Calculated properties

r2SCAN run on TaIr3/CdZnTe2(110) finished: interface energy = 1.81 J/m²
r2SCAN with HSE06 band edges run on ScCo on AlSb(001) (remark: this method failed its lab check) finished: electron barrier = 0.85 eV, hole barrier = 0.72 eV
r2SCAN+rVV10 with HSE06 band edges run on ThTe(100) [Pm-3m] on top of CoAsS(010) [Pca21] (remark: this method failed a lab check: a barrier's change between two metals on one substrate) finished: electron barrier = 0.55 eV, hole barrier = 1.23 eV
r2SCAN with HSE06 band edges run on Pt2Si/Si(100), with segregated Sr (remark: this method failed its lab check) finished: electron barrier = 0.45 eV, hole barrier = 0.67 eV
r2SCAN+rVV10 run on RuAl(100) [Pm-3m]/AlGa3N4(010) [Cm] [wurtzite (11-20)] (remark: this method failed a lab check: work of separation) finished: work of separation = 3.28 J/m²
r2SCAN+rVV10 run on CdSnAs2(110) [I-42d]/CdSe(110) [F-43m] finished: work of separation = 1.07 J/m², shortest distance across = 2.58 Å, interface dipole = -0.22 eV
r2SCAN+rVV10 with HSE06 band edges run on Na2Te(110) [Fm-3m]/AlN(10-10) [P63mc] heterostructure finished: valence offset (film less substrate) = 1.01 eV, conduction offset (film less substrate) = -1.92 eV
r2SCAN+rVV10 run on SrNb2O6(010) [P21/c]/ZnGeAs2(110) [I-42d] finished: work of separation = 0.62 J/m², shortest distance across = 1.90 Å, interface dipole = -1.16 eV